First-principles data

[r²SCAN] monoclinic WAgCa2O6 (P21/c, monoclinic) (remark: elastically unstable): elastic stiffness constant C46 = 14.9 GPa
[r²SCAN] CsSiF5 (Imm2): mean atoms-in-molecules (AIM) charge on Cs = 0.97 e, mean atoms-in-molecules (AIM) charge on Si = 3.40 e, mean atoms-in-molecules (AIM) charge on F = -0.87 e
[r²SCAN] tetragonal Cu2YB2C (I4/mmm, tetragonal): yttrium 4d density of states at the Fermi energy per eV per yttrium atom = 0.40, copper 3d density of states at the Fermi energy per eV per copper atom = 0.10, boron 2p density of states at the Fermi energy per eV per boron atom = 0.23, carbon 2p density of states at the Fermi energy per eV per carbon atom = 0.062
[r2SCAN+rVV10] K2LiAsS4 (Fddd): volume per atom = 26 Å³ per atom
[r²SCAN] tetragonal Tc3U2Si5 (P4/mnc, tetragonal): maximum integrated spin magnetization within an atomic sphere = 2.05 Bohr magnetons, average spin splitting in the highest 1 eV of occupied states = 0.017 eV, average spin splitting within 1 eV above the conduction band minimum = 0.020 eV, min E(other magnetic orders) − min E(altermagnetic orders) = 3.6 meV per magnetic atom
[r²SCAN] rhombohedral Ga4RuCo2Y (R-3m, rhombohedral): volume per atom = 16 Å³ per atom
[r2SCAN+U] orthorhombic Co9Cu3O16 (C222, orthorhombic): volume per atom = 9 Å³ per atom
[r²SCAN] hexagonal Ti6GeSi2 (P-62m, hexagonal): n(Si 3p) per atom summed over filled states = 3.2, occupied Si 3p band centre relative to EF = -2.86 eV
[r²SCAN] tetragonal Rb3CrO8 (I-42m, tetragonal): θCW = -0.75 K
[r²SCAN] cubic InGdF6 (Fm-3m, cubic): formation energy from the elements = -3.5 eV per atom
[r²SCAN] Cu2MnTi3S8 (R-3m): principal EFG component Vzz at the Cu site = 0.71 ×10²¹ V/m², EFG asymmetry parameter η at the Cu site = 0.00, Cu quadrupolar coupling magnitude = 3.78 MHz, highest NQR transition frequency for Cu = 1.89 MHz, principal EFG component Vzz at the Mn site = -0.52 ×10²¹ V/m², EFG asymmetry parameter η at the Mn site = 0.00
[r2SCAN+rVV10] rhombohedral UAgSe3 (R-3, rhombohedral): centroid of the occupied Se 4p PDOS (E_VBM = 0) = -2.07 eV
[r2SCAN+rVV10 shifted to the HSE06 gap] MgPuCl6 (C2/m): index of refraction along b at a wavelength of 589 nm = 1.83, index of refraction at 589 nm for light polarized 40° from the c-axis = 1.95, index of refraction at 23° to the a-axis for a wavelength of 589 nm = 1.98
[r²SCAN] orthorhombic ZnVMg14 (Amm2, orthorhombic): net spin moment = 0.0 Bohr magnetons per atom
[r2SCAN+U] FrNiVF6 (Imma): mean atoms-in-molecules (AIM) charge on Fr = 0.96 e, mean atoms-in-molecules (AIM) charge on Ni = 1.52 e, mean atoms-in-molecules (AIM) charge on V = 2.13 e, mean atoms-in-molecules (AIM) charge on F = -0.77 e
[r2SCAN+rVV10] triclinic C12H13N3O (P-1, triclinic): energy above the convex hull = 144 meV per atom, atomization energy per atom = 4.97 eV per atom, calculated density = 1.38 g/cm^3